Simulation summary

According to r²SCAN+rVV10, flat-held layered hexagonal GaN containing As substituents on 2.08% of anion sites (Ga₄₈N₄₇As cell at its equilibrium lattice parameters) has a volume per cation site of 22.75 Å³ and a c/a ratio of 1.445.
At the r²SCAN+rVV10 level, charge-compensated Li-doped tetragonal Hf₀.₅Zr₀.₅O₂ (P42/nmc) with Li on 6.25% of cation sites and vacancies on 4.69% of O sites (relaxed lattice parameters and positions (zero stress), one Hf₁₅Zr₁₅Li₂O₆₁ SQS, no configurational averaging) (remark: the tetragonal cell is distorted, and is tetragonal only on average; nearer to cubic than to tetragonal) shows a volume per cation site of 33.22 Å³.
According to r²SCAN+rVV10, Y-doped polar orthorhombic HfO₂ (Pca2₁) with Y on 6.25% of cation sites and charge-compensating vacancies on 1.56% of O sites ((001) thin film, +1% epitaxial strain, one Hf₃₀Y₂O₆₃ SQS supercell, lowest unconstrained path found for ferroelectric switching of 32 f.u.) has a volume per cation site (at the transition state) of 34.16 Å³ and a calculated band gap (at the transition state) of 4.18 eV.
At the r²SCAN+rVV10 level, Zr-substituted wurtzite Al₀.₇₅Sc₀.₂₅N (cation-site fraction 6.25%) with compensating cation vacancies (cation-site fraction 2.08%) ((0001) thin film, +1% epitaxial strain, one Al₃₂Sc₁₂Zr₃N₄₈ SQS supercell, lowest unconstrained path found for ferroelectric switching of 48 f.u.) shows a volume per cation site (at the transition state) of 22.95 Å³, a c/a ratio (at the transition state) of 1.464 and a calculated band gap (at the transition state) of 2.71 eV.
According to r²SCAN+rVV10, polar orthorhombic (Pca21) Hf₀.₅Zr₀.₅O₂ with N on 3.12% of the anion sites and compensating vacancies on 1.56% of the O sites ((111) thin film, -2% epitaxial strain, one Hf₁₆Zr₁₆O₆₁N₂ SQS supercell, lowest unconstrained path found for ferroelectric switching of 32 f.u.) has a volume per cation site (at the transition state) of 33.13 Å³ and a calculated band gap (at the transition state) of 3.78 eV.
At the r²SCAN+rVV10 level, polar o-Hf₀.₅Zr₀.₅O₂ with 6.25% of the cations replaced by Sn (Hf₁₅Zr₁₅Sn₂O₆₄ SQS (one configuration), (001) film strained biaxially by -2%, collective polarization reversal, o-t-o path) shows a volume per cation site (at the transition state) of 32.63 Å³ and a calculated band gap (at the transition state) of 4.59 eV.
According to r²SCAN+rVV10, Hf₀.₅Zr₀.₅O₂ in the centrosymmetric orthorhombic Pbcn structure with scandium substituting for 6.25% of the cations and hydrogen for 3.12% of the anions (relaxed lattice parameters and positions (zero stress), one Hf₁₅Zr₁₅Sc₂O₆₂H₂ SQS, no configurational averaging) has a volume per cation site of 36.51 Å³.
At the r²SCAN+rVV10 level, antipolar Pbca-ZrO₂ with 12.5% of the host cations replaced by scandium and 3.12% of the oxygen sites left vacant to compensate (coherent with the (001) plane of the polar phase at 0% biaxial strain, in its own most stable orientation, one SQS supercell (Zr₂₈Sc₄O₆₂)) shows a volume per cation site of 33.75 Å³ and a mean in-plane stress (positive if tensile) of 1.6 GPa.
At the r²SCAN+rVV10 level, Ca-doped polar orthorhombic Hf₀.₂₅Zr₀.₇₅O₂ (Pca2₁) with Ca on 6.25% of cation sites and charge-compensating vacancies on 3.12% of O sites (relaxed lattice parameters and positions (zero stress), one Zr₂₃Hf₇Ca₂O₆₂ SQS, no configurational averaging) shows a volume per cation site of 34.05 Å³ and a mean polar displacement of the anions from their fluorite sites of 0.265 Å.
At the r²SCAN+rVV10 level, Zn-doped polar orthorhombic ZrO₂ (Pca2₁) with Zn on 3.12% of cation sites and charge-compensating vacancies on 1.56% of O sites ((001) layer under equibiaxial strain of 0%, one Zr₃₁ZnO₆₃ special quasi-random cell, domain-wall-free switching through Pbcm with oxygen displaced across the cation layers) shows a volume per cation site (at the transition state) of 33.19 Å³ and a calculated band gap (at the transition state) of 3.64 eV.
At the r²SCAN+rVV10 level, AlN (wurtzite), Mg content 8.33% and Ti content 8.33% of cation sites ((0001) thin film, +3% epitaxial strain, one Al₄₀Mg₄Ti₄N₄₈ SQS supercell, lowest unconstrained path found for ferroelectric switching of 48 f.u.) shows a volume per cation site (at the transition state) of 22.14 Å³, a c/a ratio (at the transition state) of 1.501 and a calculated band gap (at the transition state) of 1.89 eV.
At the r²SCAN+rVV10 level, ZrO₂, polar orthorhombic phase (Pca21) ((011) film at +3% in-plane biaxial strain, single-domain switching via the tetragonal structure) (remark: the tetragonal structure is distorted) shows a volume per cation site (at the transition state) of 35.24 Å³ and a calculated band gap (at the transition state) of 4.61 eV.
According to r²SCAN+rVV10, polar o-ZrO₂ with 6.25% of the cations replaced by Ce ((001) layer under equibiaxial strain of +3%, one Zr₃₀Ce₂O₆₄ special quasi-random cell, domain-wall-free switching through Pbcm with oxygen displaced across the cation layers) has a volume per cation site (at the transition state) of 34.44 Å³ and a calculated band gap (at the transition state) of 1.79 eV.
According to r²SCAN+rVV10, Ga-doped polar orthorhombic Hf₀.₅Zr₀.₅O₂ (Pca2₁) with Ga on 12.5% of cation sites and charge-compensating vacancies on 3.12% of O sites (coherent with the (111) plane of the polar phase at 0% biaxial strain, in its own most stable orientation, one SQS supercell (Hf₁₄Zr₁₄Ga₄O₆₂)) has a volume per cation site of 33.36 Å³ and a mean in-plane stress (positive if tensile) of 0.3 GPa.
At the r²SCAN+rVV10 level, polar orthorhombic (Pca21) ZrO2 with Sn on 6.25% of the cation sites ((001) film at 0% biaxial strain, one quasi-random Zr30Sn2O64 cell, lowest unconstrained path found for polarization reversal in 32 formula units) shows a volume per cation site (at the transition state) of 34.03 Å³ and a calculated band gap (at the transition state) of 4.56 eV.
According to r²SCAN+rVV10, polar orthorhombic (Pca21) ZrO2 with Ga on 6.25% of the cation sites and compensating vacancies on 1.56% of the O sites ((001) film at 0% biaxial strain, one quasi-random Zr30Ga2O63 cell, uniform polarization reversal with oxygen crossing the cation planes, through Pbcm) has a volume per cation site (at the transition state) of 33.01 Å³ and a calculated band gap (at the transition state) of 3.81 eV.
At the r²SCAN+rVV10 level, zinc blende Al0.67Sc0.33N with Hf on 2.08% of the cation sites and C on 2.08% of the anion sites (stress-free, one quasi-random Al31Sc16HfCN47 cell) shows a volume per cation site of 23.50 Å³.
According to r²SCAN+rVV10, layered hexagonal (held flat) Al0.75Sc0.25N with O on 6.25% of the anion sites and compensating vacancies on 2.08% of the cation sites (clamped to the wurtzite phase's (0001) plane at +2% biaxial strain, one quasi-random Al35Sc12N45O3 cell) has a volume per cation site of 20.43 Å³, a c/a ratio of 1.330 and a mean in-plane stress (positive if tensile) of -15.1 GPa.
According to r²SCAN+rVV10, wurtzite AlN with Zn on 25% of the cation sites and Mo on 8.33% of the cation sites (stress-free, one quasi-random Al32Zn12Mo4N48 cell, uniform polarization reversal through the layered hexagonal structure) (remark: an electronic state is unsure) has a volume per cation site (at the transition state) of 20.78 Å³ and a c/a ratio (at the transition state) of 1.295.
According to r²SCAN+rVV10, wurtzite AlN with Li on 8.33% of the cation sites and V on 8.33% of the cation sites (stress-free, one quasi-random Al40Li4V4N48 cell, uniform polarization reversal through the layered hexagonal structure) has a volume per cation site (at the transition state) of 19.89 Å³ and a c/a ratio (at the transition state) of 1.322.
According to r²SCAN+rVV10, Hf₀.₅Zr₀.₅O₂ in the centrosymmetric orthorhombic Pbcn structure with aluminum substituting for 3.12% of the cations and hydrogen for 1.56% of the anions (relaxed lattice parameters and positions (zero stress), one Zr₁₆Hf₁₅AlO₆₃H SQS, no configurational averaging) has a volume per cation site of 36.35 Å³.
According to r²SCAN+rVV10, Y-doped polar orthorhombic Hf₀.₇₅Zr₀.₂₅O₂ (Pca2₁) with Y on 12.5% of cation sites and charge-compensating vacancies on 3.12% of O sites (0 GPa, one Hf₂₁Zr₇Y₄O₆₂ quasirandom supercell, lowest of the unconstrained ferroelectric switching paths found, 32 formula units) has a volume per cation site (at the transition state) of 33.95 Å³ and a calculated band gap (at the transition state) of 4.37 eV.
At the r²SCAN+rVV10 level, La-doped polar orthorhombic HfO₂ (Pca2₁) with La on 6.25% of cation sites and charge-compensating vacancies on 1.56% of O sites (Hf₃₀La₂O₆₃ SQS (one configuration), (001) film strained biaxially by -1%, collective polarization reversal, o-t-o path) (remark: the tetragonal structure is distorted) shows a volume per cation site (at the transition state) of 33.42 Å³ and a calculated band gap (at the transition state) of 4.64 eV.
At the r²SCAN+rVV10 level, AlN (wurtzite), Be content 4.17% and Sn content 4.17% of cation sites (0 GPa, one Al₄₄Be₂Sn₂N₄₈ quasirandom supercell, lowest of the unconstrained ferroelectric switching paths found, 48 formula units) shows a volume per cation site (at the transition state) of 21.26 Å³, a c/a ratio (at the transition state) of 1.615 and a calculated band gap (at the transition state) of 3.70 eV.